VPtSe3Te [Pm] | rVV10 | net magnetic moment μ 0.17 μB/atom
ordered K0.5Na0.5TaO3 [P4/mmm] | PBEsol (remark: doubtful) | harmonic mean of the directional hole effective masses 1.529 m0
AlPd2Ti2Sb [I-42d], (110) facet, t_film = 4.3 Å | mBEEF | electron work function 4.31 eV
Al3Pt2 [P-3m1], Li at the Pt position (LiPt), 1/12 substitution | r2SCAN | energy of substitution 2.52 eV
CuBa2N2 [I4/mmm], Sr at the Ba position (SrBa), 1/10 substitution | r2SCAN+SOC | energy of substitution -0.13 eV
Sn2Ta [Fddd], (100) facet, t_film = 5.6 Å | PBEsol | electron work function 4.51 eV
Cr2MnAg2S6 [C2/m], (010) facet, t_film = 10.2 Å | LDA | ionization potential (IP) 5.08 eV
MgCu2In [P63/mmc], neutral Mg-on-In antisite, 32-atom cell, from the pure elements | r2SCAN | defect formation enthalpy ΔH_f 0.24 eV
MgKSbCl6 [P312] | PBEsol | volume per atom 29.4 Å³/atom
Zn4Mg4Ba3 [I-42m], K at the Ba position (KBa), 1/9 substitution | HSE06 | energy of substitution 0.91 eV
Bi2CaO4 [C2/m], (001) facet, t_film = 6.1 Å | r2SCAN | ionization potential (IP) 5.72 eV
Pb2CN2BrCl [Cm] | PBEsol | static dielectric constant ε_0 22.6
ordered Ba0.5Ca0.5As [P-6m2], (11-20) facet, t_film = 11.8 Å | r2SCAN+D4 | surface energy per unit area 0.86 J m-2
SrMg8Ir4 [I4/mmm], neutral Mg interstitial, 52-atom cell, from the pure elements | MACE-MPA-0 (machine-learned potential) | defect formation enthalpy ΔH_f 2.38 eV
SnAg2Se3 [Cm], neutral missing Se atom (VSe) (next to 2 Ag and 2 Sn), 36-atom supercell, elemental reference states | r2SCAN | defect formation enthalpy ΔH_f 1.76 eV
Ti3In [Pm-3m], (111) surface, 4.7 Å film | HSE06 (remark: doubtful: it includes the strain energy of another functional's geometry) | surface energy per unit area 1.78 J m-2
ordered BaAl0.75In0.25SnH [P3m1] | PBEsol (remark: doubtful: two programs disagree under PBEsol) | harmonic mean of the directional hole effective masses 0.150 m0
Hf2Ge [P-62m], neutral missing Ge atom (VGe) (site 2 of 2), 27-atom supercell | optPBE-vdW | mean density of states in a window of roughly ±0.4 eV centred on E_F 0.656 states/eV per atom
Mn2Ba2As2O [C2/m] | PBEsol+DMFT | largest paramagnetic-state d-shell local moment at long times 4.668 μ_B | maximum short-time (τ = 0) d-shell moment 4.705 μ_B
PtMg2Sr [R3m], (11-20) facet, t_film = 13.8 Å | HISS (remark: doubtful: it includes the strain energy of another functional's geometry) | surface energy per unit area 0.72 J m-2
Cu2MgSiS2Se2 [Fmm2] | N12-SX | computed energy band gap 2.56 eV
ordered In0.5Al0.5S [P-1] | r2SCAN-L | m_e* 0.24 m0
CoAgCu [C2/m], (110) surface, 10.1 Å film | HSE06 (remark: doubtful: it includes the strain energy of another functional's geometry) | surface energy per unit area 1.06 J m-2
ZnCu2I4 [I-42m], Cd at the Cu position (CdCu), 1/10 substitution | r2SCAN+D3(BJ)-ATM | net μ_spin per cell 1 μ_B | largest single-site spin moment (m_max) 0.389 μ_B
Sc3Y3MgSe8 [R-3m], neutral interstitial C (C_i), 30-atom supercell | PBEsol | mean density of states in a window of roughly ±0.4 eV centred on E_F 0.287 states/eV per atom
Al2Ga2NP3 [P1], neutral Ga-on-P antisite defect (GaP) (site 2 of 3), 32-atom supercell, elemental reference states | HSE06 (remark: doubtful: it includes the strain energy of another functional's geometry) | defect formation enthalpy ΔH_f 3.22 eV
In3GaP3As [P3m1], neutral P vacancy (next to 4 In), 32-atom cell, from the pure elements | WC (remark: doubtful: it includes the strain energy of another functional's geometry) | defect formation enthalpy ΔH_f 2.18 eV
AgMgBaGe2 [I-4m2] | PBEsol (remark: without LO-TO splitting) | highest phonon wavenumber at q = 0 (without LO–TO splitting) 250 cm⁻¹
LiMoS2 [P-1], Se substituting for S (site 3 of 4), 1 in 24 | PET-OMat-S (machine-learned potential) | energy of substitution 0.47 eV
Ti5Ge2Sb [I4/mcm], neutral missing Ge atom (VGe), 32-atom supercell, elemental reference states | LDA (remark: doubtful: it includes the strain energy of another functional's geometry) | defect formation enthalpy ΔH_f 3.72 eV
NbTaSnO6 [Cm], (010) facet, t_film = 7.7 Å | PBEsol | surface energy per unit area 0.53 J m-2
ordered In0.6Al0.4As [I-4m2], neutral missing As atom (VAs) (next to 2 Al and 2 In), 30-atom supercell | HSE06 | computed maximum bandgap in the neighbourhood of the Fermi energy 0.919 eV | computed gap between the highest occupied and lowest unoccupied levels 0.000 eV